Calculated properties

HfZrNbN₃ (P3m1, #156) / PET-OMat-S (machine-learned potential) / stiffness matrix element C44: 172.0 GPa / maximum zone-centre vibrational frequency of the computational cell: 519.2 cm⁻¹ / polycrystalline Poisson's ratio ν (Hill average): 0.296 / isotropic aggregate VP: 6.564 km/s / polycrystalline transverse sound velocity: 3.536 km/s / elastic-constant Debye temperature TD: 519.0 K
paraelectric lithium metaniobate / HSE06@PBE / theoretical bandgap energy: 4.45 eV [measured: LiNbO3 (trigonal, R3c): band gap 4.2 eV (single crystal)]